Calculations on a neutral Zn atom interacting with a neutral Bi atom in vacuum (lowest electronic state obtained, classical binary collision, repulsive part of the potential only, energy in the centre-of-mass frame) with scalar-relativistic r²SCAN (remark: not checked against measurements) yield an elastic momentum-transfer cross section Qm at 100 eV of 4.82 Å², an elastic momentum-transfer cross section Qm at 300 eV of 3.14 Å², an elastic momentum-transfer cross section Qm at 1000 eV of 1.78 Å² and an elastic momentum-transfer cross section Qm at 3000 eV of 0.984 Å². Calculations on the Σ5 (310)[001] symmetric tilt grain boundary in CsCl-type RhAl with r²SCAN yield a r_void,max (void center to nearest nucleus) of 2.24 Å. Calculations on rhenium at the silicon position in β-trisilicon tetranitride (lowest formation energy configuration for each q) with DD-r²SCAN (remark: the supercell may bias an open shell's anisotropy; not checked against measurements) yield a ∂E^f/∂ε_biax, (001) plane, tensile ε > 0, q = +1, EF = VBM of -144 meV/%, a rate of change of the formation energy with uniaxial-stress tensile strain along [100], q = +1, Fermi energy at the valence band edge, lowest value over orientations of -106 meV/% and a max. dE_f/dε over orientations (uniaxial stress ∥ [100], tensile ε > 0, q = +1, EF = E_VBM) of 16 meV/%. With PBE0-D3(BJ), we obtain for the gas-phase reaction SiH3(OiPr) → SiH4 + Me2CO (remark: not checked against measurements) a reaction enthalpy change, ΔH_rxn (298 K) of 131.0 kJ mol⁻¹ and a ΔS_rxn at 298 K and 1 bar of 142 J/(mol K). Calculations on the band of the Hf-O stretch of OH bonded to Hf (one mode per cell) at the reacting site before the step Hf-O-H* + SiH3(NiPr2) → Hf-O-SiH3* + HNiPr2 (earlier: HfCl4 binds at O-H and loses Cl as HCl, then H2O replaces the grafted group's Cl with OH, releasing HCl (three times)) on (101)-oriented alpha-cristobalite SiO2 with 4.9 Q3 Si-OH surface sites per nm² (in-plane cell area of 1.6 nm²) with r²SCAN+rVV10 (remark: less sure, as it couples to atoms that were held) yield a contrib. of named motion to band of 72 %. With LDA, we obtain for a 4-monolayer-thick WS2 film stacked AbA/BcB/CbC/BaB from bottom to top (stacking sequence read from the bottom up, capital letters denote anions) (remark: not checked against measurements; the LDA lacks long-range dispersion) a layer-layer binding energy per vdW interface of 12.29 meV/Å^2. Calculations on the gas-phase ion-pair formation e⁻ + RhCp(CO)(SMe2) → RhCp(SMe2)⁻ + CO⁺ + e⁻ with r²SCAN-D4//ωB97X-D3(BJ) (remark: not checked against measurements) yield a 0 K thermochemical limit for the reaction of 15.72 eV. With transition-state theory on r²SCAN+rVV10, we obtain for the reaction Cl* + H* → HCl(g) (recombinative desorption) at the two atoms of one dimer (Si-Cl and Si-H) on H-passivated Si(001)-2×1, except at the reaction site, with a single subsurface As atom just below that site (A = 2.36 nm² per surface cell) (remark: this method missed its lab check on barriers) a log10 k (k in s⁻¹) at 400 °C of -1.3, a log10 k (k in s⁻¹) at 600 °C of 2.2, a log10 k (k in s⁻¹) at 800 °C of 4.3 and a log10 k (k in s⁻¹) at 1000 °C of 5.9. With r²SCAN+rVV10//rev-vdW-DF2, we obtain for solid Al(C7H9N)Cl3 (C7H9N has SMILES Cc1cncc(C)c1) (hypothetical molecular crystal, P-1, primitive cell containing 2 f.u., structure prototype: the Ga analog) (remark: the same calculation in rev-vdW-DF2 missed its lab check on differences between like compounds; melting and decomposition are ignored; a very soft mode may overstate the entropy and pressure) a log10(p_vap/Pa) at 25 °C of -4.0, a log10(p_vap/Pa) at 100 °C of 0.2, a log10(p_vap/Pa) at 150 °C of 2.1, a log10(p_vap/Pa) at 200 °C of 3.6 and a temperature at which the vapour pressure of the solid reaches 1 Torr of 424 K. With r²SCAN+rVV10, we obtain for a surface Rh atom (bonded to 9 Rh, and to O of the adsorbate; level with the adsorbate-free surface's top heavy atom) beside intact adsorbed RuO4 on pristine rhodium (111) substrate (at a coverage of 1.01/nm²) (remark: partly dissociated, with a bond stretched by over 18%; at best metastable, as a reacted form is lower) a shortest Rh–Rh bond of 2.62 Å, a longest Rh-Rh bond distance of 2.73 Å and a Rh(surface)-O(adsorbate) bond distance of 2.35 Å. Calculations on an O atom (bonded to 2 In and 1 Ga; 3.85 Å from the defect) at an O vacancy (charge +2; the missing O was bonded to 1 In and 2 Ga; nearest metals Ga at 2.1 Å, In at 2.3 Å, Ga at 2.8 Å, In at 3.4 Å and Ga at 3.4 Å) in amorphous In-Ga oxide (In:Ga = 3:1) with r²SCAN (remark: such values missed their lab check; a learned potential made the glass; includes a lasting rearrangement of the glass) yield a ¹⁷O NMR quadrupolar coupling parameter C_Q of 5.17 MHz and an EFG tensor asymmetry of 0.49. With RPBE + transition-state theory with r²SCAN vibrations, we obtain for Zr4Al3 in P6/mmm (Zr-rich by 0.2 at.%) (remark: the same calculation in r2SCAN missed its lab check on diffusion in compounds; leaves out a mechanism that could be faster; a lower path may exist) an activation energy for net-transport (non-tracer) diffusion of whole formula units in the basal plane at 300 °C of 2.18 eV, a common logarithm of the basal-plane net-transport diffusivity (not the tracer value) of whole formula units in cm²/s at 100 °C of -35.2, a common logarithm of the basal-plane net-transport diffusivity (not the tracer value) of whole formula units in cm²/s at 300 °C of -25.0 and a common logarithm of the basal-plane net-transport diffusivity (not the tracer value) of whole formula units in cm²/s at 400 °C of -22.1.